Calculated properties

| Crystal | Space group | Case | Functional | Remark | Result |
|---|---|---|---|---|---|
| an extra Au atom in amorphous Ru46W28N26 | - | relaxed from the largest voids, mean over sites | DFT-r2SCAN | not checked against measurements; a learned potential made the glass; the glass settled further at some sites | solution energy referenced to bulk Au 1.12 eV |
| molybdenum hemicarbide | Pbcn | silver substituting for molybdenum (Ag_Mo) | RPBE on r2SCAN geometries | not checked against measurements | heat of solution of silver (references: bulk Ag and bulk Mo) 2.84 eV |
| gold interstitial in amorphous Si2N2O | - | in charge state -1, EF = (E_VBM + E_CBM)/2, averaged over the most favourable site per cell | PBEsol on r2SCAN geometries | not checked against measurements; a learned potential made the glass | solution energy referenced to bulk Au 1.73 eV; formation energy with μ_Au set to the energy of an isolated Au atom -2.00 eV |
| titanium diboride | P6/mmm | lithium substituting for titanium (Li_Ti), Δμi ≤ 0 and vacancy E_f ≥ 0 as the only bounds on the rich limits, no limits from other compounds | optB86b-vdW on r2SCAN geometries | not checked against measurements; may not be converged with the cell's size | heat of solution of bulk lithium at the Ti-rich limit 3.13 eV; heat of solution of bulk lithium at the B-rich limit -0.16 eV |
| hafnium(IV) carbide | Fm-3m | gold interstitial (Au_i) | DFT-r2SCAN | not checked against measurements; it pushes an atom of C off its site | solution energy of Au relative to bulk Au 7.80 eV |
| AlMo3 | Pm-3n | P bound to the Al vacancy, P coordinated by 12 Mo, vacancy formation energy included, P from PH3 releasing H2, removed Al referenced to elemental Al | PBEsol on rescaled r2SCAN geometries | not checked against measurements | solution energy E_sol excluding zero-point energy -0.18 eV; impurity solution energy after r2SCAN zero-point correction -0.38 eV |
| tantalum(IV) carbide | Fm-3m | gallium substituting for tantalum (Ga_Ta) | PBEsol on r2SCAN geometries | not checked against measurements | heat of solution of gallium (references: bulk Ga and bulk Ta) 3.91 eV |
| ruthenium monoaluminide | Pm-3m | vanadium substituting for ruthenium, Δμi ≤ 0 and vacancy E_f ≥ 0 as the only bounds on the rich limits, no limits from other compounds | RPBE on r2SCAN geometries | not checked against measurements | heat of solution of bulk vanadium at the Ru-rich limit 0.68 eV; heat of solution of bulk vanadium at the Al-rich limit -0.59 eV |
| zirconium disilicide | Cmcm | cobalt substituting for silicon (Co_Si), most stable of the symmetry-inequivalent sites | optB86b-vdW on r2SCAN geometries | not checked against measurements | heat of solution of cobalt (references: bulk Co and bulk Si) 0.64 eV |
| nickel interstitial in amorphous Al2SiO5 | - | charge 0 e, most stable site in each amorphous cell, cell-averaged | r2SCAN+rVV10 on r2SCAN geometries | not checked against measurements; a learned potential made the glass | solution energy referenced to bulk Ni 2.30 eV; formation energy with μ_Ni set to the energy of an isolated Ni atom -2.55 eV |
| rhodium interstitial in amorphous La2O3 | - | charge 0 e, most stable site in each amorphous cell, cell-averaged | r2SCAN+rVV10 on r2SCAN geometries | not checked against measurements; a learned potential made the glass; the glass settled further in some cells; an electronic state is unsure | solution energy referenced to bulk Rh 1.68 eV; formation energy with μ_Rh set to the energy of an isolated Rh atom -4.11 eV |
| ruthenium interstitial in amorphous Sc2O3 | - | in charge state +3, EF = (E_VBM + E_CBM)/2, averaged over the most favourable site per cell | DFT-r2SCAN | not checked against measurements; a learned potential made the glass | solution energy referenced to bulk Ru 2.81 eV; formation energy with μ_Ru set to the energy of an isolated Ru atom -3.46 eV |
| gold dialuminide | Fm-3m | zinc substituting for aluminum (Zn_Al), Δμi ≤ 0 and vacancy E_f ≥ 0 as the only bounds on the rich limits, no limits from other compounds | optB86b-vdW on r2SCAN geometries | not checked against measurements | heat of solution of bulk zinc at the Au-rich limit -0.23 eV; heat of solution of bulk zinc at the Al-rich limit 0.43 eV |
| tungsten monocarbide | P-6m2 | germanium substituting for carbon (Ge_C) | optB86b-vdW on r2SCAN geometries | not checked against measurements | Ge impurity formation energy, referenced to bulk Ge and diamond 4.66 eV |
| an extra Ni atom in hydrogenated amorphous silicon carbide (SiC:H) with 42% H | - | charge +2, Fermi level at mid-gap, mean over cells' lowest sites | DD-PBE0 on r2SCAN geometries | not checked against measurements; the glass is a bond-switching model | formation energy with μ_Ni set to the energy of an isolated Ni atom 0.27 eV |
| AlOs | Pm-3m | molybdenum substituting for aluminum (Mo_Al) | RPBE on r2SCAN geometries | not checked against measurements | heat of solution of molybdenum (references: bulk Mo and bulk Al) 0.45 eV |
| tantalum heminitride | P-31m | indium substituting for tantalum (In_Ta) | RPBE on r2SCAN geometries | not checked against measurements | heat of solution of indium (references: bulk In and bulk Ta) 3.28 eV |
| TiRu | Pm-3m | rhenium substituting for titanium (Re_Ti), Δμi ≤ 0 and vacancy E_f ≥ 0 as the only bounds on the rich limits, no limits from other compounds | RPBE on r2SCAN geometries | not checked against measurements; may not be converged with the cell's size | heat of solution of bulk rhenium at the Ru-rich limit 0.86 eV; heat of solution of bulk rhenium at the Ti-rich limit 2.34 eV |
| iron interstitial in amorphous HfO2 | - | in charge state +3, EF = (E_VBM + E_CBM)/2, averaged over the most favourable site per cell | r2SCAN+rVV10 on r2SCAN geometries | not checked against measurements; a learned potential made the glass; the glass settled further in some cells | solution energy referenced to bulk Fe 0.91 eV; formation energy with μ_Fe set to the energy of an isolated Fe atom -3.98 eV |
| amorphous SnO2 network | - | one triplet O2 molecule, site of lowest insertion energy in one supercell, nearest atom of the unperturbed glass 2.16 Å from its center, tightest contact O–O 2.27 Å | r2SCAN+rVV10 | not checked against measurements; a learned potential made the glass; the search can miss sites where the gas takes an electron or reacts | solution energy (relative to the free gas, negative if bound) 1.66 eV; E_sol(with ZPE) − E_sol(without ZPE) 0.07 eV |
| platinum interstitial in amorphous W50Si20N30 | - | initial guess: largest voids, structure relaxed, mean across sites | DFT-r2SCAN | not checked against measurements; a learned potential made the glass | solution energy referenced to bulk Pt -0.14 eV |
| iridium interstitial in amorphous La2Hf2O7 | - | in charge state +2, EF = (E_VBM + E_CBM)/2, averaged over the most favourable site per cell | HSE06 on r2SCAN geometries | not checked against measurements; a learned potential made the glass; the glass settled further in some cells | formation energy with μ_Ir set to the energy of an isolated Ir atom -3.81 eV |
| ZrC | Fm-3m | Ge on C's site, rich limits set by the pure elements or spontaneous vacancies, ignoring other compounds | optB86b-vdW on r2SCAN geometries | not checked against measurements | heat of solution of bulk germanium at the Zr-rich limit 1.48 eV; heat of solution of bulk germanium at the C-rich limit 2.66 eV |
| platinum interstitial in amorphous Cu50Zr50 | - | initial guess: largest voids, structure relaxed, mean across sites | DFT-r2SCAN | not checked against measurements; a learned potential made the glass | solution energy referenced to bulk Pt -1.91 eV |